With DD-RSH-CAM + a hydrogenic model with r2SCAN's band mass, we obtain for interstitial Ag in α-Ga2O3 (R-3c) (remark: a lower state may be missing; less sure for a partly filled d or f shell; the host's gap may be too wide; this method missed its lab check) a transition level above valence band (+1/0) of 5.87 eV and a transition level below conduction band (+1/0) of 0.02 eV. With HSEsol, we obtain for a Be dopant on a B site adjacent to a vacant B site in zinc-blende boron arsenide (minimum-energy configuration at every charge state) (remark: the spin is unsure; the pair may not be bound; not checked against measurements) a transition level above valence band (-1/-2) of 1.03 eV, a pressure coefficient of the transition level's height above the valence band (-1/-2) of -3 meV/GPa and a pressure coefficient of the transition level's depth below the conduction band (-1/-2) of -4 meV/GPa. With DD-r2SCAN, we obtain for an Ag dopant on an In site in bixbyite indium oxide (Ia-3) (minimum-energy configuration at every charge state) (remark: its two charges lie on unlike sites or axes; not checked against measurements) a transition level above valence band (+1/0) of 1.26 eV, a pressure coefficient of the transition level's height above the valence band (+1/0) of 20 meV/GPa and a pressure coefficient of the transition level's depth below the conduction band (+1/0) of 16 meV/GPa. Calculations on an Al antisite on the As site in aluminum arsenide (spin magnetic moments of 3 and 2 μB in charge states +1 and 0, respectively) with HSE06 yield a transition level above valence band (+1/0) of 0.75 eV and a transition level below conduction band (+1/0) of 1.34 eV. With r2SCAN+rVV10 with HSE06 band edges, we obtain for Pt at an interstitial site in cubic Al4Sb3As (P-43m) (ordered alloy) (remark: a lower state may be missing; spin-orbit coupling matters here, and is left out; less sure for a partly filled d or f shell) a transition level above valence band (+1/0) of 0.19 eV and a transition level below conduction band (+1/0) of 1.23 eV. Calculations on a Cu dopant on a Ti site in tetragonal barium titanate (P4mm) with r2SCAN with HSE06 band edges (remark: the perfect host is probably unstable at 0 K; less sure for a partly filled d or f shell; the host's gap is unsure; this method missed its lab check) yield a transition level above valence band (-1/-2) of 1.07 eV. Calculations on an Ag dopant on a Ga site in gallium phosphide (spin magnetic moments of 1 and 0 μB in charge states -1 and -2, respectively) with r2SCAN (remark: this method missed its lab check) yield a transition level above valence band (-1/-2) of 0.69 eV and a transition level below conduction band (-1/-2) of 1.16 eV. With HSE06, we obtain for As at an interstitial site in cubic GaAl3P4 (P-43m) (ordered alloy) (remark: a lower state may be missing; this method missed its lab check) a transition level above valence band (+1/-1) of 1.53 eV and a transition level below conduction band (+1/-1) of 0.78 eV. Calculations on an Y dopant on an Al site adjacent to a vacant Al site in alpha-alumina (R-3c) (minimum-energy configuration at every charge state) with HSE06 (remark: not checked against measurements) yield a transition level above valence band (-1/-3) of 1.96 eV, a pressure coefficient of the transition level's height above the valence band (-1/-3) of 13 meV/GPa and a pressure coefficient of the transition level's depth below the conduction band (-1/-3) of 39 meV/GPa. Calculations on a Pb dopant on an In site in indium nitride with DD-RSH-CAM + a hydrogenic model with r2SCAN's band mass (remark: an unsure finite-size correction; spin-orbit coupling matters here, and is left out; this method missed its lab check) yield a transition level above valence band (+1/0) of 0.68 eV and a transition level below conduction band (+1/0) of 0.00 eV. With HSE06, we obtain for a P dopant on a Mg site in magnesium aluminate spinel (remark: the host's gap may be too narrow) a transition level above valence band (+3/+1) of 4.43 eV and a transition level below conduction band (+3/+1) of 2.75 eV. Calculations on Sn on Sb's site in Al2SbAs (P-4m2) (an ordered alloy) with DD-RSH-CAM (remark: spin-orbit coupling matters here, and is left out; this method missed its lab check) yield a transition level above valence band (0/-1) of 0.59 eV and a transition level below conduction band (0/-1) of 0.83 eV.